Relaxed structures from a DFT study of the ligand transfer F* + HCOOH → HCOO* + HF, which hands HCOO to a top Li atom (originally bonded to 5 F) on LiF(100)

They can include metastable forms and reference structures, such as a clean host or a free molecule. Learned potentials proposed many of the starting structures, and made any amorphous part.

A slab (CF75H2Li75O2), relaxed in r2SCAN+rVV10 with the first 60 atoms held:
155
Lattice="11.5842 0 0 -5.4514 10.2214 0 0 0 25" pbc="T T F"
F 0 0 6
F 2.726 0.682 6.001
F 5.452 1.363 6.001
F 8.177 2.044 6.001
F -0.681 2.726 6
F 2.045 3.407 6.001
F 4.77 4.088 6
F 7.496 4.77 6
F -1.363 5.451 6
F 1.363 6.133 6.001
F 4.089 6.814 6
F 6.814 7.496 6
F -2.044 8.177 6
F 0.682 8.859 6
F 3.407 9.54 6
Li 7.155 0.34 6.057
Li 9.881 1.022 6.057
Li 1.022 1.703 6.057
Li 3.748 2.385 6.057
Li 6.473 3.066 6.057
Li 9.199 3.748 6.058
Li 0.341 4.429 6.057
Li 3.066 5.111 6.057
Li 5.792 5.792 6.057
Li -3.066 6.473 6.057
Li -0.341 7.155 6.058
Li 2.385 7.836 6.057
Li 5.111 8.518 6.057
Li -3.748 9.199 6.057
Li -1.022 9.881 6.058
Li 0 0 7.998
F 7.155 0.341 8.009
Li 2.725 0.681 7.998
F 9.881 1.022 8.008
Li 5.451 1.363 7.999
F 1.023 1.704 8.008
Li 8.177 2.044 7.998
F 3.748 2.385 8.009
Li -0.682 2.725 7.998
F 6.474 3.067 8.008
Li 2.044 3.407 7.998
F 9.2 3.748 8.008
Li 4.77 4.088 7.998
F 0.341 4.429 8.008
Li 7.495 4.77 7.998
F 3.067 5.111 8.009
Li -1.363 5.451 7.998
F 5.793 5.792 8.008
Li 1.363 6.133 7.998
F -3.066 6.474 8.008
Li 4.088 6.814 7.998
F -0.34 7.155 8.008
Li 6.814 7.495 7.998
F 2.385 7.837 8.009
Li -2.045 8.177 7.998
F 5.111 8.518 8.008
Li 0.681 8.858 7.998
F -3.747 9.199 8.008
Li 3.407 9.54 7.998
F -1.022 9.881 8.008
Li 7.159 0.34 9.994
F 2.726 0.682 9.992
Li 9.881 1.02 9.995
F 5.451 1.364 9.991
Li 1.021 1.701 9.992
F 8.178 2.044 9.991
Li 3.748 2.384 9.992
F -0.68 2.727 9.99
Li 6.474 3.065 9.992
F 2.047 3.411 9.992
Li 9.202 3.746 9.991
F 4.77 4.091 9.995
Li 0.34 4.429 9.991
F 7.494 4.771 9.994
Li 3.068 5.112 9.993
F -1.363 5.452 9.992
Li 5.794 5.795 9.993
F 1.365 6.134 9.994
Li -3.069 6.477 9.996
F 4.089 6.814 9.995
Li -0.342 7.155 9.992
F 6.811 7.495 9.996
Li 2.387 7.838 9.993
F -2.045 8.177 9.992
Li 5.112 8.519 10.001
F 0.682 8.857 9.993
Li -3.75 9.198 9.995
F 3.408 9.537 9.997
Li -1.024 9.881 9.992
F 6.132 10.219 9.995
F 7.152 0.34 11.973
Li 2.722 0.68 11.989
F 9.879 1.026 11.974
Li 5.453 1.361 11.985
F 1.027 1.711 11.966
Li 8.18 2.04 11.987
F 3.75 2.388 11.976
Li -0.681 2.722 11.987
F 6.474 3.067 11.976
Li 2.04 3.399 11.977
F 9.201 3.748 11.972
Li 4.771 4.084 11.985
F 0.343 4.432 11.975
Li 7.505 4.767 11.979
F 3.071 5.117 11.985
Li -1.364 5.452 11.985
F 5.783 5.793 11.988
Li 1.359 6.132 11.986
F -3.067 6.472 11.977
Li 4.099 6.832 11.981
F -0.34 7.156 11.977
Li 6.8 7.511 12.009
F 2.39 7.827 11.988
Li -2.049 8.178 11.988
F 5.104 8.507 12.001
Li 0.677 8.864 11.983
F -3.745 9.197 11.978
Li 3.425 9.536 12.007
F -1.022 9.881 11.975
Li 6.127 10.214 11.996
F 0.022 0.04 13.946
Li 7.16 0.346 13.929
Li 9.884 1.028 13.94
Li 1.023 1.705 13.925
Li 3.753 2.374 13.93
Li 6.478 3.056 13.928
Li 9.201 3.746 13.926
Li 0.328 4.428 13.928
Li 3.029 5.053 13.907
Li 5.852 5.759 13.905
Li -3.06 6.479 13.928
Li -0.35 7.154 13.928
Li 2.343 7.867 13.915
Li -3.749 9.204 13.943
Li -1.024 9.881 13.928
F 2.736 0.684 13.985
F 5.456 1.363 13.986
F 8.178 2.046 13.986
F -0.684 2.737 13.983
F 2.041 3.401 13.981
F 4.772 4.09 13.989
F 7.504 4.761 13.983
F -1.363 5.454 13.986
F 1.361 6.131 13.99
F 6.824 7.474 13.988
F -2.044 8.178 13.988
F 0.672 8.858 13.987
F 3.385 9.544 13.976
F 4.058 6.771 14.105
Li 5.154 8.624 14.156
H 4.161 6.704 15.646
O 5.212 8.697 16.211
O 4.276 6.701 16.645
C 4.869 7.828 16.983
H 5.019 7.896 18.068

A slab (CF75H2Li75O2), relaxed in r2SCAN+rVV10 with the first 60 atoms held:
155
Lattice="11.5842 0 0 -5.4514 10.2214 0 0 0 25" pbc="T T F"
F 0 0 6
F 2.726 0.682 6.001
F 5.452 1.363 6.001
F 8.177 2.044 6.001
F -0.681 2.726 6
F 2.045 3.407 6.001
F 4.77 4.088 6
F 7.496 4.77 6
F -1.363 5.451 6
F 1.363 6.133 6.001
F 4.089 6.814 6
F 6.814 7.496 6
F -2.044 8.177 6
F 0.682 8.859 6
F 3.407 9.54 6
Li 7.155 0.34 6.057
Li 9.881 1.022 6.057
Li 1.022 1.703 6.057
Li 3.748 2.385 6.057
Li 6.473 3.066 6.057
Li 9.199 3.748 6.058
Li 0.341 4.429 6.057
Li 3.066 5.111 6.057
Li 5.792 5.792 6.057
Li -3.066 6.473 6.057
Li -0.341 7.155 6.058
Li 2.385 7.836 6.057
Li 5.111 8.518 6.057
Li -3.748 9.199 6.057
Li -1.022 9.881 6.058
Li 0 0 7.998
F 7.155 0.341 8.009
Li 2.725 0.681 7.998
F 9.881 1.022 8.008
Li 5.451 1.363 7.999
F 1.023 1.704 8.008
Li 8.177 2.044 7.998
F 3.748 2.385 8.009
Li -0.682 2.725 7.998
F 6.474 3.067 8.008
Li 2.044 3.407 7.998
F 9.2 3.748 8.008
Li 4.77 4.088 7.998
F 0.341 4.429 8.008
Li 7.495 4.77 7.998
F 3.067 5.111 8.009
Li -1.363 5.451 7.998
F 5.793 5.792 8.008
Li 1.363 6.133 7.998
F -3.066 6.474 8.008
Li 4.088 6.814 7.998
F -0.34 7.155 8.008
Li 6.814 7.495 7.998
F 2.385 7.837 8.009
Li -2.045 8.177 7.998
F 5.111 8.518 8.008
Li 0.681 8.858 7.998
F -3.747 9.199 8.008
Li 3.407 9.54 7.998
F -1.022 9.881 8.008
F 0 0 9.993
Li 7.157 0.34 9.995
F 2.727 0.681 9.991
Li 9.881 1.021 9.995
F 5.454 1.365 9.994
Li 1.022 1.702 9.994
F 8.177 2.047 9.995
Li 3.747 2.385 9.994
F -0.683 2.727 9.995
Li 6.474 3.065 9.993
F 2.045 3.407 9.992
Li 9.2 3.746 9.994
F 4.773 4.09 9.997
Li 0.343 4.428 9.992
F 7.495 4.769 9.996
Li 3.066 5.111 9.996
F -1.364 5.449 9.993
Li 5.79 5.793 9.996
F 1.362 6.133 9.992
Li -3.067 6.474 9.99
F 4.091 6.814 9.997
Li -0.339 7.155 9.993
F 6.813 7.493 9.996
Li 2.385 7.838 9.995
F -2.045 8.175 9.992
Li 5.11 8.52 9.997
F 0.68 8.86 9.991
Li -3.75 9.2 9.993
F 3.407 9.541 9.994
Li -1.021 9.882 9.992
F 7.154 0.344 11.978
Li 2.725 0.683 11.986
F 9.88 1.027 11.978
Li 5.451 1.359 11.987
F 1.023 1.705 11.976
Li 8.18 2.04 11.993
F 3.749 2.381 11.974
Li -0.678 2.721 11.989
F 6.483 3.075 11.989
Li 2.045 3.407 11.988
F 9.191 3.754 11.99
Li 4.766 4.09 11.993
F 0.338 4.428 11.976
Li 7.49 4.771 11.974
F 3.064 5.109 11.976
Li -1.353 5.447 11.982
F 5.801 5.784 11.998
Li 1.367 6.134 11.99
F -3.065 6.461 11.975
Li 4.083 6.825 11.992
F -0.344 7.155 11.976
Li 6.802 7.5 11.992
F 2.378 7.84 11.973
Li -2.04 8.185 11.979
F 5.11 8.52 11.982
Li 0.685 8.859 11.989
F -3.742 9.199 11.972
Li 3.412 9.537 11.997
F -1.021 9.879 11.975
Li 6.128 10.217 11.995
Li 7.159 0.333 13.937
Li 9.882 1.016 13.941
Li 1.021 1.702 13.936
Li 3.741 2.382 13.928
Li 6.459 3.033 13.926
Li 9.226 3.729 13.937
Li 0.347 4.43 13.932
Li 3.056 5.109 13.943
Li -3.026 6.497 13.874
Li -0.326 7.157 13.93
Li 2.388 7.839 13.943
Li -3.752 9.216 13.924
Li -1.02 9.881 13.932
F 0.003 0.005 13.979
F 2.728 0.679 13.981
F 5.451 1.357 13.984
F 8.176 2.045 13.991
F -0.68 2.728 13.988
F 2.043 3.405 13.984
F 4.771 4.074 13.968
F -1.361 5.456 13.99
Li 5.687 5.817 13.972
F 1.358 6.13 13.984
F 4.066 6.824 13.959
F 6.842 7.498 13.955
F -2.042 8.175 13.992
Li 5.099 8.531 14.006
F 0.679 8.857 13.986
F 3.402 9.547 13.984
F 7.535 4.759 14.126
H 6.917 5.28 15.736
O 6.166 5.774 16.128
C 6.564 6.994 16.535
H 7.662 7.11 16.58
O 5.789 7.852 16.838

A slab (CF75H2Li75O2), relaxed in r2SCAN+rVV10 with the first 60 atoms held:
155
Lattice="11.5842 0 0 -5.4514 10.2214 0 0 0 25" pbc="T T F"
F 0 0 6
F 2.726 0.682 6
F 5.452 1.363 6
F 8.177 2.044 6
F -0.681 2.726 6
F 2.045 3.407 6
F 4.77 4.088 6
F 7.496 4.77 6
F -1.363 5.451 6
F 1.363 6.133 6
F 4.089 6.814 6
F 6.814 7.496 6
F -2.044 8.177 6
F 0.682 8.859 6
F 3.407 9.54 6
Li 7.155 0.34 6.057
Li 9.881 1.022 6.057
Li 1.022 1.703 6.057
Li 3.748 2.385 6.057
Li 6.473 3.066 6.057
Li 9.199 3.748 6.058
Li 0.341 4.429 6.057
Li 3.066 5.111 6.057
Li 5.792 5.792 6.057
Li -3.066 6.473 6.057
Li -0.341 7.155 6.058
Li 2.385 7.836 6.057
Li 5.111 8.518 6.057
Li -3.748 9.199 6.057
Li -1.022 9.881 6.058
Li 0 0 7.998
F 7.155 0.341 8.009
Li 2.725 0.681 7.998
F 9.881 1.022 8.008
Li 5.451 1.363 7.999
F 1.023 1.704 8.008
Li 8.177 2.044 7.998
F 3.748 2.385 8.009
Li -0.682 2.725 7.998
F 6.474 3.067 8.008
Li 2.044 3.407 7.998
F 9.2 3.748 8.008
Li 4.77 4.088 7.998
F 0.341 4.429 8.008
Li 7.495 4.77 7.998
F 3.067 5.111 8.009
Li -1.363 5.451 7.998
F 5.793 5.792 8.008
Li 1.363 6.133 7.998
F -3.066 6.474 8.008
Li 4.088 6.814 7.998
F -0.34 7.155 8.008
Li 6.814 7.495 7.998
F 2.385 7.837 8.009
Li -2.045 8.177 7.998
F 5.111 8.518 8.008
Li 0.681 8.858 7.998
F -3.747 9.199 8.008
Li 3.407 9.54 7.998
F -1.022 9.881 8.008
F 0 0.001 9.993
Li 7.155 0.34 9.991
F 2.726 0.681 9.993
Li 9.881 1.021 9.991
F 5.452 1.363 9.993
Li 1.024 1.703 9.991
F 8.178 2.044 9.992
Li 3.749 2.388 9.994
F -0.681 2.726 9.993
Li 6.473 3.07 9.993
F 2.044 3.407 9.994
Li 9.197 3.75 9.993
F 4.771 4.089 9.996
Li 0.342 4.43 9.992
F 7.495 4.771 9.995
Li 3.069 5.111 9.995
F -1.363 5.452 9.993
Li 5.792 5.792 10.001
F 1.363 6.132 9.994
Li -3.07 6.473 9.994
F 4.09 6.814 9.996
Li -0.34 7.155 9.992
F 6.814 7.495 9.996
Li 2.388 7.835 9.995
F -2.044 8.176 9.993
Li 5.112 8.515 9.995
F 0.681 8.859 9.993
Li -3.749 9.197 9.994
F 3.407 9.541 9.993
Li -1.023 9.881 9.991
F 7.156 0.342 11.978
Li 2.726 0.681 11.985
F 9.88 1.024 11.978
Li 5.449 1.361 11.983
F 1.022 1.704 11.978
Li 8.179 2.043 11.981
F 3.748 2.382 11.977
Li -0.678 2.724 11.982
F 6.477 3.064 11.977
Li 2.047 3.408 11.987
F 9.2 3.747 11.976
Li 4.775 4.105 12.003
F 0.339 4.429 11.979
Li 7.48 4.781 12.003
F 3.063 5.108 11.98
Li -1.362 5.452 11.984
F 5.795 5.79 11.994
Li 1.367 6.134 11.988
F -3.063 6.471 11.981
Li 4.101 6.807 12.002
F -0.341 7.154 11.978
Li 6.804 7.484 12.003
F 2.381 7.839 11.975
Li -2.046 8.178 11.985
F 5.111 8.523 11.979
Li 0.683 8.857 11.986
F -3.745 9.202 11.976
Li 3.409 9.536 11.987
F -1.021 9.88 11.977
Li -5.451 10.218 11.987
Li 7.157 0.337 13.924
Li 9.882 1.018 13.924
Li 1.022 1.704 13.925
Li 3.746 2.385 13.923
Li 6.463 3.058 13.896
Li 9.213 3.741 13.903
Li 0.344 4.431 13.925
Li 3.073 5.114 13.932
Li -3.068 6.483 13.914
Li -0.339 7.155 13.925
Li 2.387 7.835 13.925
Li 5.111 8.512 13.932
Li -3.749 9.201 13.921
Li -1.021 9.879 13.925
F 0 0.006 13.991
F 2.727 0.681 13.991
F 5.455 1.358 13.991
F 8.176 2.046 13.998
F -0.683 2.727 13.99
F 2.04 3.405 13.994
F 4.764 4.063 13.986
F 7.52 4.751 14.017
F -1.365 5.451 13.999
F 1.357 6.131 13.992
F 4.066 6.828 13.971
F 6.831 7.516 13.979
F -2.038 8.178 13.992
F 0.683 8.858 13.991
F 3.406 9.546 13.992
Li 5.768 5.816 14.117
O 5.778 5.805 16.214
H 7.34 4.51 16.378
C 6.556 5.127 16.833
O 6.58 5.036 18.165
H 5.87 5.604 18.503

A slab (CF74HLi75O2), relaxed in r2SCAN+rVV10 with the first 60 atoms held:
153
Lattice="11.5842 0 0 -5.4514 10.2214 0 0 0 25" pbc="T T F"
F 0 0 6
F 2.726 0.682 6.001
F 5.452 1.363 6.001
F 8.177 2.044 6.001
F -0.681 2.726 6
F 2.045 3.407 6.001
F 4.77 4.088 6
F 7.496 4.77 6
F -1.363 5.451 6
F 1.363 6.133 6.001
F 4.089 6.814 6
F 6.814 7.496 6
F -2.044 8.177 6
F 0.682 8.859 6
F 3.407 9.54 6
Li 7.155 0.34 6.057
Li 9.881 1.022 6.057
Li 1.022 1.703 6.057
Li 3.748 2.385 6.057
Li 6.473 3.066 6.057
Li 9.199 3.748 6.058
Li 0.341 4.429 6.057
Li 3.066 5.111 6.057
Li 5.792 5.792 6.057
Li -3.066 6.473 6.057
Li -0.341 7.155 6.058
Li 2.385 7.836 6.057
Li 5.111 8.518 6.057
Li -3.748 9.199 6.057
Li -1.022 9.881 6.058
Li 0 0 7.998
F 7.155 0.341 8.009
Li 2.725 0.681 7.998
F 9.881 1.022 8.008
Li 5.451 1.363 7.999
F 1.023 1.704 8.008
Li 8.177 2.044 7.998
F 3.748 2.385 8.009
Li -0.682 2.725 7.998
F 6.474 3.067 8.008
Li 2.044 3.407 7.998
F 9.2 3.748 8.008
Li 4.77 4.088 7.998
F 0.341 4.429 8.008
Li 7.495 4.77 7.998
F 3.067 5.111 8.009
Li -1.363 5.451 7.998
F 5.793 5.792 8.008
Li 1.363 6.133 7.998
F -3.066 6.474 8.008
Li 4.088 6.814 7.998
F -0.34 7.155 8.008
Li 6.814 7.495 7.998
F 2.385 7.837 8.009
Li -2.045 8.177 7.998
F 5.111 8.518 8.008
Li 0.681 8.858 7.998
F -3.747 9.199 8.008
Li 3.407 9.54 7.998
F -1.022 9.881 8.008
F 11.579 0.003 9.997
Li 7.151 0.337 9.991
F 2.726 0.681 9.991
Li 9.884 1.02 9.994
F 5.458 1.364 9.998
Li 1.023 1.705 9.994
F 8.177 2.044 9.992
Li 3.749 2.384 9.996
F -0.687 2.723 9.998
Li 6.466 3.071 9.999
F 2.043 3.406 9.99
Li 9.201 3.753 9.991
F 4.774 4.086 9.996
Li 0.343 4.428 9.993
F 7.498 4.764 9.998
Li 3.068 5.11 9.994
F -1.364 5.446 9.994
Li 5.794 5.791 9.996
F 1.362 6.134 9.989
Li -3.069 6.473 9.996
F 4.089 6.816 9.989
Li -0.341 7.155 9.99
F 6.815 7.496 9.99
Li 2.387 7.835 9.993
F -2.042 8.176 9.989
Li 5.111 8.516 9.994
F 0.686 8.863 9.995
Li -3.746 9.199 9.993
F 3.407 9.546 9.998
Li -1.022 9.883 9.995
Li 8.157 2.056 11.923
F 7.173 0.358 12.004
Li 2.729 0.681 11.986
F 9.857 1.037 12.013
Li 5.453 1.378 12.013
F 1.019 1.7 11.973
F 3.745 2.386 11.973
Li -0.674 2.726 11.999
F 6.49 3.056 12.01
Li 2.05 3.408 11.985
F 9.192 3.725 12.003
Li 4.776 4.084 12
F 0.34 4.431 11.97
Li 7.484 4.761 12.013
F 3.063 5.113 11.968
Li -1.358 5.462 11.981
F 5.791 5.794 11.972
Li 1.366 6.131 11.983
F -3.06 6.475 11.969
Li 4.09 6.809 11.986
F -0.339 7.154 11.971
Li 6.817 7.493 11.986
F 2.383 7.836 11.971
Li -2.045 8.178 11.985
F 5.113 8.522 11.973
Li 0.675 8.85 11.982
F -3.748 9.199 11.972
Li 3.411 9.534 12
F -1.021 9.875 11.969
Li -5.445 10.218 11.988
Li 7.106 0.258 13.927
Li 1.038 1.712 13.928
Li 3.74 2.377 13.94
Li 9.248 3.831 13.925
Li 0.366 4.432 13.927
Li 3.069 5.11 13.93
Li 5.798 5.8 13.94
Li -3.073 6.489 13.928
Li -0.339 7.155 13.93
Li 2.394 7.813 13.927
Li 5.111 8.499 13.928
Li -3.748 9.199 13.93
Li -1.038 9.88 13.928
F 2.717 0.679 13.98
Li 9.949 0.981 13.958
F 5.43 1.332 13.957
F -0.647 2.742 13.982
F 2.049 3.406 13.979
F 4.735 4.109 13.975
F 7.514 4.803 13.957
F -1.347 5.466 13.982
F 1.369 6.129 13.981
F 4.092 6.811 13.978
F 6.813 7.505 13.979
F -2.047 8.179 13.98
F 0.676 8.838 13.982
F 3.409 9.501 13.981
F -5.444 10.217 13.991
Li 6.343 3.138 14.152
O 8.275 1.985 14.439
C 7.958 2.179 15.684
O 6.956 2.776 16.058
H 8.664 1.764 16.432
